Relaxed structures from a DFT study of Ru on Si's site at the Frank partial of interstitial type in Si (Fd-3m)

They can include metastable forms and reference structures, such as a clean host or a free molecule. Learned potentials proposed many of the starting structures, and made any amorphous part.

The defect in the dipole's cell (RuSi623, charge -2), relaxed in r2SCAN:
624
Lattice="20.0514 -20.3168 -0.0005 20.2121 20.3168 -0.0013 0 0 15.3992" pbc="T T T"
Si 25.35 -12.395 0.018
Si 18.637 -9.754 0.019
Si 14.103 -9.143 0.008
Si 20.889 -9.011 0.036
Si 14.135 -6.751 0.044
Si 25.576 6.766 0.035
Si 18.811 9.023 0.035
Si 25.604 9.159 0.001
Si 21.063 9.767 0.014
Si 14.341 12.398 0.017
Si 16.616 12.975 -0.002
Si 25.369 -10.051 0.05
Si 27.655 -9.523 0.091
Si 27.656 -7.142 0.1
Si 20.919 -6.66 0.071
Si 29.919 -6.564 0.105
Si 23.198 -5.975 0.085
Si 16.368 -5.884 0.064
Si 29.942 -4.171 0.124
Si 23.247 -3.602 0.119
Si 16.39 -3.505 0.112
Si 25.531 -2.895 0.131
Si 11.809 -2.799 0.119
Si 18.667 -2.732 0.117
Si 21.049 2.747 0.114
Si 27.908 2.803 0.091
Si 23.328 3.52 0.102
Si 16.46 3.608 0.13
Si 23.343 5.9 0.057
Si 16.505 5.983 0.092
Si 9.776 6.561 0.125
Si 18.785 6.671 0.07
Si 12.042 7.144 0.11
Si 12.041 9.525 0.091
Si 14.327 10.055 0.052
Si 25.466 -0.481 0.2
Si 18.722 -0.362 0.181
Si 20.998 0.376 0.175
Si 14.173 2.902 0.161
Si 9.756 4.164 0.173
Si 27.695 0.316 0.28
Si 14.183 0.484 0.275
Si 11.922 -0.288 0.425
Si 8.297 -1.339 1.476
Si 6.009 -1.139 1.605
Ru 30.767 1.342 1.603
Si 33.609 -1.002 1.726
Si 5.94 1.122 1.661
Si 33.121 1.263 1.69
Si 3.827 1.952 1.748
Si 22.079 18.347 1.741
Si 19.709 -19.144 1.764
Si 6.406 -4.777 1.842
Si 8.521 -3.635 1.843
Si 35.736 -1.871 1.782
Si 37.767 1.982 1.753
Si 31.362 3.606 1.847
Si 22.138 16.003 1.839
Si 19.932 19.162 1.765
Si 24.109 -16.064 1.874
Si 17.546 -15.99 1.85
Si 19.743 -15.199 1.863
Si 26.437 -13.254 1.941
Si 13.078 -13.146 1.88
Si 19.743 -12.865 1.902
Si 15.26 -12.196 1.897
Si 21.982 -12.138 1.92
Si 15.267 -9.842 1.93
Si 10.805 -9.56 1.895
Si 17.497 -9.001 1.948
Si 10.875 -7.188 1.889
Si 33.324 -4.741 1.894
Si 35.6 -4.194 1.877
Si 6.356 4.737 1.899
Si 33.365 4.862 1.856
Si 28.839 7.194 1.891
Si 22.214 9.025 1.941
Si 28.909 9.57 1.891
Si 24.447 9.874 1.922
Si 17.713 12.159 1.918
Si 24.456 12.235 1.887
Si 19.95 12.885 1.898
Si 26.642 13.21 1.868
Si 13.253 13.252 1.942
Si 19.939 15.219 1.859
Si 28.739 -10.442 2.02
Si 22.012 -9.799 1.957
Si 24.293 -9.169 1.977
Si 30.999 -7.493 2.02
Si 24.329 -6.799 2.005
Si 17.52 -6.64 1.985
Si 26.616 -6.169 2.023
Si 12.981 -6.008 1.972
Si 19.783 -5.875 2
Si 26.689 -3.744 2.043
Si 12.981 -3.578 2.034
Si 19.822 -3.512 2.037
Si 28.982 -3.051 2.044
Si 22.11 -2.789 2.048
Si 15.236 -2.721 2.045
Si 24.491 2.732 2.029
Si 19.896 3.53 2.036
Si 26.749 3.587 2.014
Si 19.929 5.894 1.998
Si 26.734 6.018 1.961
Si 13.111 6.211 2.039
Si 22.193 6.662 1.978
Si 15.394 6.828 2.013
Si 8.691 7.496 2.034
Si 15.418 9.191 1.979
Si 17.694 9.822 1.956
Si 10.955 10.444 2.018
Si 29.01 -0.523 2.127
Si 22.148 -0.415 2.106
Si 24.42 0.338 2.142
Si 17.581 0.429 2.114
Si 17.607 2.803 2.057
Si 10.793 3.158 2.133
Si 13.073 3.804 2.076
Si 15.315 -0.328 2.172
Si 10.877 0.722 2.426
Si 8.822 -0.066 3.338
Si 31.05 0.154 3.474
Si 34.521 1.938 3.488
Si 5.031 -1.934 3.552
Si 36.703 1.191 3.641
Si 7.142 1.594 3.581
Si 20.732 -18.343 3.691
Si 32.548 -1.647 3.69
Si 2.875 -1.163 3.656
Si 36.82 -1.123 3.681
Si 2.821 1.152 3.672
Si 18.906 18.364 3.688
Si 20.82 -15.999 3.783
Si 23.039 -15.264 3.801
Si 16.462 -15.218 3.786
Si 16.416 -12.892 3.818
Si 23.071 -12.949 3.842
Si 18.632 -12.09 3.832
Si 11.951 -10.212 3.824
Si 9.723 -6.536 3.804
Si 5.197 -4.224 3.757
Si 9.747 -4.149 3.791
Si 32.252 -3.925 3.838
Si 7.44 3.879 3.82
Si 30.018 4.128 3.759
Si 34.513 4.231 3.779
Si 30.004 6.53 3.791
Si 32.106 7.743 3.806
Si 25.606 9.159 3.848
Si 27.76 10.232 3.815
Si 21.067 12.11 3.825
Si 27.815 12.597 3.797
Si 23.284 12.912 3.808
Si 16.618 12.972 3.835
Si 23.238 15.236 3.769
Si 16.637 15.291 3.79
Si 18.857 16.019 3.778
Si 25.352 -12.392 3.866
Si 25.372 -10.047 3.899
Si 18.644 -9.747 3.869
Si 27.657 -9.517 3.939
Si 14.105 -9.139 3.857
Si 20.896 -9.003 3.885
Si 27.657 -7.133 3.947
Si 14.136 -6.749 3.894
Si 20.93 -6.651 3.919
Si 29.915 -6.538 3.947
Si 23.213 -5.964 3.934
Si 16.369 -5.882 3.914
Si 27.945 2.817 3.937
Si 23.332 3.519 3.946
Si 23.345 5.899 3.905
Si 16.505 5.984 3.941
Si 18.785 6.671 3.919
Si 25.579 6.766 3.882
Si 18.811 9.023 3.883
Si 12.041 9.527 3.94
Si 21.063 9.768 3.863
Si 14.328 10.055 3.902
Si 14.342 12.398 3.867
Si 29.933 -4.129 3.968
Si 23.27 -3.588 3.964
Si 16.391 -3.504 3.962
Si 25.568 -2.884 3.979
Si 11.809 -2.799 3.968
Si 18.669 -2.731 3.966
Si 18.725 -0.361 4.029
Si 21.003 0.376 4.019
Si 21.053 2.747 3.961
Si 14.172 2.902 4.01
Si 16.46 3.609 3.979
Si 9.755 4.165 4.023
Si 9.776 6.561 3.975
Si 12.041 7.145 3.96
Si 25.636 -0.471 4.058
Si 14.181 0.483 4.125
Si 27.947 0.315 4.151
Si 11.92 -0.287 4.275
Si 8.296 -1.339 5.327
Si 6.008 -1.14 5.455
Si 5.937 1.122 5.511
Si 33.734 1.165 5.492
Si 31.453 1.406 5.47
Si 19.694 -19.142 5.603
Si 35.865 -1.945 5.622
Si 33.766 -1.102 5.58
Si 3.825 1.952 5.598
Si 37.748 1.987 5.581
Si 22.074 18.349 5.589
Si 19.923 19.162 5.611
Si 24.109 -16.064 5.723
Si 17.551 -15.987 5.704
Si 19.748 -15.201 5.716
Si 13.068 -13.178 5.728
Si 15.251 -12.207 5.746
Si 10.804 -9.556 5.746
Si 10.874 -7.185 5.739
Si 6.405 -4.777 5.691
Si 35.637 -4.244 5.728
Si 8.52 -3.634 5.693
Si 31.2 3.695 5.714
Si 6.356 4.738 5.748
Si 33.312 4.816 5.703
Si 28.847 7.19 5.728
Si 28.913 9.569 5.734
Si 24.456 12.234 5.736
Si 19.951 12.884 5.746
Si 26.641 13.211 5.716
Si 19.94 15.217 5.705
Si 22.137 16.005 5.687
Si 26.437 -13.253 5.79
Si 19.743 -12.867 5.753
Si 21.98 -12.143 5.77
Si 15.263 -9.85 5.779
Si 22.007 -9.806 5.807
Si 24.285 -9.18 5.827
Si 17.495 -9.004 5.796
Si 17.521 -6.642 5.833
Si 12.98 -6.006 5.822
Si 19.786 -5.874 5.847
Si 33.346 -4.748 5.763
Si 19.93 5.894 5.846
Si 26.738 6.021 5.808
Si 22.194 6.662 5.825
Si 22.215 9.025 5.789
Si 15.418 9.191 5.829
Si 17.694 9.824 5.804
Si 24.447 9.874 5.77
Si 17.713 12.162 5.764
Si 13.26 13.247 5.797
Si 28.74 -10.438 5.868
Si 31.001 -7.481 5.864
Si 24.313 -6.816 5.857
Si 26.595 -6.2 5.878
Si 26.642 -3.792 5.905
Si 12.98 -3.577 5.883
Si 19.827 -3.511 5.883
Si 28.922 -3.146 5.949
Si 22.12 -2.787 5.891
Si 15.236 -2.72 5.894
Si 22.174 -0.413 5.933
Si 24.496 2.736 5.87
Si 17.608 2.804 5.905
Si 19.898 3.53 5.882
Si 26.751 3.591 5.853
Si 13.072 3.804 5.926
Si 13.111 6.21 5.888
Si 15.394 6.828 5.863
Si 8.691 7.498 5.884
Si 10.955 10.452 5.864
Si 15.316 -0.328 6.02
Si 24.46 0.342 5.96
Si 17.582 0.429 5.959
Si 10.792 3.157 5.982
Si 28.865 -0.707 6.228
Si 10.872 0.721 6.277
Si 8.816 -0.065 7.19
Si 30.877 0.057 7.251
Si 5.029 -1.935 7.402
Si 7.133 1.593 7.434
Si 20.719 -18.345 7.539
Si 32.557 -1.592 7.484
Si 2.871 -1.163 7.506
Si 36.847 -1.136 7.55
Si 2.812 1.152 7.52
Si 36.803 1.18 7.532
Si 34.656 1.959 7.459
Si 20.821 -16.001 7.635
Si 16.458 -15.213 7.633
Si 5.198 -4.226 7.608
Si 9.745 -4.149 7.641
Si 29.95 4.181 7.646
Si 34.501 4.251 7.625
Si 27.813 12.595 7.644
Si 23.238 15.235 7.618
Si 18.868 16.012 7.632
Si 18.93 18.357 7.553
Si 23.04 -15.267 7.653
Si 23.07 -12.951 7.692
Si 16.415 -12.89 7.668
Si 25.351 -12.394 7.716
Si 18.631 -12.091 7.682
Si 11.951 -10.214 7.672
Si 25.37 -10.051 7.75
Si 18.64 -9.749 7.719
Si 14.104 -9.141 7.706
Si 20.892 -9.007 7.735
Si 14.136 -6.75 7.742
Si 9.721 -6.536 7.654
Si 32.259 -3.88 7.675
Si 7.439 3.878 7.67
Si 29.984 6.563 7.66
Si 25.579 6.766 7.73
Si 32.105 7.741 7.654
Si 18.812 9.024 7.731
Si 25.604 9.159 7.697
Si 21.064 9.767 7.712
Si 27.76 10.228 7.662
Si 21.068 12.11 7.675
Si 14.345 12.393 7.722
Si 23.285 12.911 7.657
Si 16.624 12.958 7.693
Si 16.652 15.272 7.656
Si 27.656 -9.522 7.79
Si 27.657 -7.14 7.801
Si 20.922 -6.656 7.77
Si 29.922 -6.558 7.809
Si 23.202 -5.972 7.785
Si 16.37 -5.883 7.762
Si 29.944 -4.163 7.845
Si 23.252 -3.596 7.818
Si 16.392 -3.504 7.809
Si 25.539 -2.891 7.838
Si 11.808 -2.8 7.818
Si 18.671 -2.731 7.812
Si 21.053 2.748 7.808
Si 27.902 2.816 7.799
Si 23.333 3.519 7.791
Si 16.461 3.608 7.828
Si 23.346 5.9 7.752
Si 16.505 5.983 7.79
Si 9.775 6.56 7.824
Si 18.785 6.672 7.767
Si 12.04 7.145 7.808
Si 12.04 9.527 7.787
Si 14.328 10.052 7.754
Si 25.535 -0.471 7.94
Si 18.733 -0.36 7.868
Si 21.015 0.376 7.854
Si 14.172 2.901 7.859
Si 9.754 4.164 7.872
Si 14.18 0.483 7.972
Si 11.919 -0.288 8.123
Si 27.792 0.302 8.074
Si 8.29 -1.34 9.177
Si 31.373 1.348 9.231
Si 6.001 -1.14 9.308
Si 33.734 -1.106 9.419
Si 5.923 1.121 9.364
Si 33.659 1.155 9.351
Si 22.084 18.346 9.447
Si 19.724 -19.144 9.477
Si 6.405 -4.781 9.543
Si 8.519 -3.635 9.543
Si 35.841 -1.941 9.472
Si 3.806 1.949 9.454
Si 37.79 1.988 9.475
Si 31.176 3.651 9.543
Si 22.142 16.003 9.54
Si 19.937 19.16 9.475
Si 24.108 -16.068 9.574
Si 17.548 -15.985 9.553
Si 19.745 -15.201 9.565
Si 26.435 -13.256 9.641
Si 13.059 -13.192 9.577
Si 19.741 -12.868 9.603
Si 15.243 -12.216 9.596
Si 21.978 -12.145 9.62
Si 15.257 -9.857 9.629
Si 10.803 -9.56 9.595
Si 17.489 -9.01 9.646
Si 10.872 -7.188 9.589
Si 33.336 -4.736 9.603
Si 35.63 -4.244 9.577
Si 6.354 4.735 9.598
Si 33.289 4.797 9.553
Si 28.831 7.208 9.594
Si 22.215 9.026 9.64
Si 28.902 9.579 9.593
Si 24.448 9.874 9.621
Si 17.717 12.154 9.62
Si 24.456 12.235 9.587
Si 19.954 12.881 9.598
Si 26.645 13.204 9.57
Si 13.257 13.255 9.643
Si 19.946 15.214 9.561
Si 28.739 -10.444 9.719
Si 22.004 -9.809 9.657
Si 24.281 -9.186 9.677
Si 31.004 -7.498 9.72
Si 24.306 -6.823 9.707
Si 17.515 -6.647 9.684
Si 26.587 -6.207 9.728
Si 12.98 -6.009 9.671
Si 19.778 -5.88 9.698
Si 12.98 -3.578 9.732
Si 19.816 -3.516 9.734
Si 22.102 -2.791 9.744
Si 15.236 -2.722 9.742
Si 24.475 2.735 9.729
Si 19.896 3.53 9.73
Si 26.73 3.591 9.717
Si 19.93 5.895 9.695
Si 26.728 6.023 9.662
Si 13.111 6.21 9.737
Si 22.195 6.662 9.675
Si 15.395 6.825 9.713
Si 8.69 7.494 9.734
Si 15.42 9.187 9.679
Si 17.696 9.818 9.656
Si 10.956 10.441 9.717
Si 26.627 -3.801 9.755
Si 28.905 -3.159 9.801
Si 22.13 -0.415 9.795
Si 24.393 0.341 9.836
Si 17.583 0.428 9.802
Si 17.608 2.803 9.753
Si 10.793 3.157 9.832
Si 13.073 3.804 9.775
Si 15.315 -0.33 9.865
Si 28.822 -0.723 10.082
Si 10.876 0.721 10.125
Si 8.821 -0.065 11.036
Si 30.837 0.066 11.091
Si 5.028 -1.935 11.258
Si 32.523 -1.584 11.331
Si 7.138 1.594 11.277
Si 34.599 1.946 11.317
Si 20.711 -18.347 11.423
Si 2.87 -1.164 11.367
Si 36.827 -1.136 11.4
Si 2.805 1.151 11.389
Si 36.759 1.179 11.386
Si 18.914 18.359 11.404
Si 20.819 -16.003 11.486
Si 23.038 -15.268 11.501
Si 16.449 -15.219 11.48
Si 23.067 -12.954 11.542
Si 16.409 -12.896 11.517
Si 18.626 -12.095 11.531
Si 11.948 -10.22 11.522
Si 9.723 -6.537 11.505
Si 5.197 -4.226 11.459
Si 9.747 -4.149 11.491
Si 32.248 -3.877 11.521
Si 7.44 3.878 11.519
Si 29.955 4.158 11.49
Si 34.49 4.242 11.47
Si 29.986 6.545 11.506
Si 32.102 7.734 11.505
Si 27.763 10.225 11.527
Si 21.067 12.109 11.528
Si 27.817 12.593 11.503
Si 23.284 12.911 11.51
Si 16.623 12.96 11.542
Si 23.238 15.235 11.472
Si 16.65 15.275 11.504
Si 18.866 16.014 11.481
Si 25.349 -12.398 11.567
Si 25.367 -10.055 11.6
Si 18.636 -9.754 11.568
Si 27.653 -9.527 11.64
Si 14.102 -9.145 11.557
Si 20.887 -9.011 11.584
Si 27.652 -7.147 11.65
Si 14.133 -6.754 11.593
Si 20.917 -6.66 11.619
Si 23.196 -5.978 11.635
Si 16.366 -5.886 11.613
Si 27.896 2.802 11.649
Si 23.321 3.523 11.647
Si 23.341 5.902 11.605
Si 16.506 5.982 11.641
Si 18.786 6.671 11.62
Si 25.575 6.769 11.584
Si 18.812 9.023 11.586
Si 25.604 9.161 11.551
Si 12.042 9.523 11.639
Si 21.064 9.766 11.564
Si 14.329 10.052 11.601
Si 14.345 12.394 11.566
Si 29.918 -6.567 11.657
Si 29.933 -4.175 11.692
Si 23.24 -3.602 11.667
Si 16.387 -3.507 11.661
Si 25.524 -2.899 11.687
Si 11.81 -2.8 11.668
Si 18.664 -2.734 11.665
Si 18.71 -0.363 11.722
Si 20.979 0.377 11.708
Si 21.044 2.748 11.66
Si 14.173 2.901 11.709
Si 16.462 3.607 11.678
Si 9.755 4.163 11.722
Si 9.775 6.559 11.674
Si 12.042 7.142 11.659
Si 25.508 -0.479 11.786
Si 14.185 0.483 11.822
Si 27.764 0.278 11.929
Si 11.924 -0.288 11.972
Si 8.299 -1.338 13.025
Si 31.308 1.32 13.119
Si 6.012 -1.14 13.155
Si 5.942 1.121 13.211
Si 33.604 1.164 13.23
Si 19.664 -19.143 13.345
Si 35.814 -1.933 13.324
Si 33.702 -1.1 13.27
Si 3.83 1.952 13.301
Si 22.065 18.35 13.301
Si 19.912 19.161 13.332
Si 24.11 -16.065 13.424
Si 17.542 -15.993 13.399
Si 19.74 -15.206 13.412
Si 13.058 -13.195 13.428
Si 15.241 -12.217 13.446
Si 10.803 -9.564 13.447
Si 10.872 -7.19 13.44
Si 6.406 -4.777 13.393
Si 33.339 -4.742 13.44
Si 35.628 -4.238 13.422
Si 8.521 -3.634 13.393
Si 37.707 1.979 13.355
Si 31.187 3.632 13.383
Si 6.356 4.737 13.448
Si 33.291 4.795 13.403
Si 24.456 12.234 13.438
Si 19.95 12.884 13.45
Si 26.642 13.211 13.419
Si 19.938 15.218 13.413
Si 22.135 16.005 13.392
Si 26.437 -13.254 13.491
Si 19.736 -12.873 13.452
Si 21.973 -12.15 13.47
Si 15.258 -9.858 13.479
Si 21.999 -9.815 13.506
Si 24.275 -9.193 13.526
Si 17.489 -9.01 13.497
Si 17.514 -6.648 13.534
Si 12.979 -6.01 13.522
Si 19.777 -5.88 13.549
Si 19.929 5.893 13.548
Si 26.73 6.021 13.512
Si 22.193 6.662 13.529
Si 28.852 7.171 13.459
Si 22.214 9.025 13.492
Si 15.419 9.19 13.529
Si 28.911 9.554 13.455
Si 17.694 9.825 13.509
Si 24.447 9.874 13.473
Si 17.712 12.163 13.475
Si 13.257 13.251 13.487
Si 28.74 -10.443 13.569
Si 31.004 -7.498 13.569
Si 24.298 -6.832 13.556
Si 26.576 -6.221 13.577
Si 26.61 -3.821 13.599
Si 12.979 -3.579 13.583
Si 19.815 -3.517 13.586
Si 28.879 -3.18 13.635
Si 22.101 -2.792 13.596
Si 15.236 -2.722 13.594
Si 22.106 -0.415 13.638
Si 24.472 2.736 13.577
Si 17.606 2.803 13.607
Si 19.895 3.529 13.585
Si 26.731 3.595 13.562
Si 13.074 3.804 13.625
Si 13.112 6.21 13.588
Si 15.395 6.827 13.563
Si 8.691 7.495 13.584
Si 10.956 10.441 13.566
Si 15.315 -0.329 13.721
Si 24.356 0.344 13.667
Si 17.581 0.428 13.662
Si 10.794 3.157 13.682
Si 28.815 -0.755 13.891
Si 10.879 0.721 13.975
Si 8.825 -0.066 14.888
Si 30.782 0.015 15.009
Si 5.033 -1.934 15.102
Si 7.145 1.594 15.13
Si 20.731 -18.344 15.247
Si 32.49 -1.606 15.18
Si 2.877 -1.163 15.207
Si 2.821 1.152 15.223
Si 20.818 -16.001 15.334
Si 16.454 -15.225 15.326
Si 5.198 -4.224 15.308
Si 9.748 -4.149 15.34
Si 36.791 -1.128 15.26
Si 36.646 1.183 15.276
Si 34.442 1.923 15.262
Si 34.499 4.231 15.313
Si 27.814 12.597 15.348
Si 23.238 15.236 15.319
Si 18.854 16.019 15.333
Si 18.886 18.365 15.261
Si 23.037 -15.265 15.352
Si 23.069 -12.951 15.392
Si 16.408 -12.899 15.366
Si 18.625 -12.096 15.381
Si 11.95 -10.22 15.372
Si 9.722 -6.536 15.354
Si 32.254 -3.895 15.357
Si 7.441 3.879 15.369
Si 30.016 4.075 15.369
Si 30.007 6.503 15.385
Si 32.102 7.733 15.356
Si 27.759 10.231 15.369
Si 21.067 12.11 15.377
Si 23.284 12.912 15.358
Si 16.634 15.295 15.364
